Computed values

zircon (ZrSiO4), Sn at the Si position, with the pure elements as reservoirs | r2SCAN with HSE06 band edges (remark: not converged with the cell's size; not checked against measurements) | formation energy (EF = Eg/2): 6.22 eV | energetically most favorable charge state, Fermi level halfway between VBM and CBM: 0.00 e
rutile GeO2 [P42/mnm], interstitial Au atom, with the pure elements as reservoirs | HSE06 (remark: a lower state may be missing; not checked against measurements) | formation energy (EF = Eg/2): 8.13 eV | energetically most favorable charge state, Fermi level halfway between VBM and CBM: 2 e | formation energy E_f of the defect with charge +4 for a Fermi level at the top of the valence band: 2.49 eV | formation energy E_f of the defect with charge +3 for a Fermi level at the top of the valence band: 3.17 eV | formation energy E_f of the defect with charge +2 for a Fermi level at the top of the valence band: 4.36 eV | formation energy E_f of the defect with charge +1 for a Fermi level at the top of the valence band: 6.47 eV
CuAu-ordered GaAlAs2 [P-4m2], Br on As's site, an ordered alloy, with the pure elements as reservoirs | HSE06 (remark: not checked against measurements) | formation energy (EF = Eg/2): 1.28 eV | energetically most favorable charge state, Fermi level halfway between VBM and CBM: 2 e | formation energy E_f of the defect with charge +2 for a Fermi level at the top of the valence band: -0.57 eV | formation energy E_f of the defect with charge 0 for a Fermi level at the top of the valence band: 2.35 eV
cubic Zn7MgSe8 [F-43m], C at the Zn position, an ordered alloy, on the 24g site with 4 Se neighbours at a mean 2.46 Å, with the pure elements as reservoirs | r2SCAN with HSE06 band edges (remark: not checked against measurements) | formation energy (EF = Eg/2): 6.71 eV | energetically most favorable charge state, Fermi level halfway between VBM and CBM: 1 e
orthorhombic ZrPbO3 [Pbam], Au at the Pb position, on the 4h site with 8 O neighbours at a mean 2.73 Å, with the pure elements as reservoirs | HSE06 (remark: not checked against measurements) | formation energy (EF = Eg/2): 2.88 eV | energetically most favorable charge state, Fermi level halfway between VBM and CBM: -1 e | formation energy E_f of the defect with charge +3 for a Fermi level at the top of the valence band: 1.34 eV | formation energy E_f of the defect with charge +1 for a Fermi level at the top of the valence band: 2.03 eV | formation energy E_f of the defect with charge -1 for a Fermi level at the top of the valence band: 4.85 eV | formation energy E_f of the defect with charge -3 for a Fermi level at the top of the valence band: 10.20 eV
rhombohedral Bi2Te3, Ca at the Bi position, with the pure elements as reservoirs | rev-vdW-DF2 with HSE06 band edges (remark: not checked against measurements) | formation energy (EF = Eg/2): -2.43 eV | energetically most favorable charge state, Fermi level halfway between VBM and CBM: -1 e
rhombohedral YOF [R-3m], Sr at the Y position, with the pure elements as reservoirs | r2SCAN with HSE06 band edges (remark: not checked against measurements) | formation energy (EF = Eg/2): 2.49 eV | energetically most favorable charge state, Fermi level halfway between VBM and CBM: -1 e
cuprite (Cu2O), Sc at the Cu position, with the pure elements as reservoirs | rev-vdW-DF2 with HSE06 band edges (remark: not checked against measurements) | formation energy (EF = Eg/2): -3.05 eV | energetically most favorable charge state, Fermi level halfway between VBM and CBM: 2 e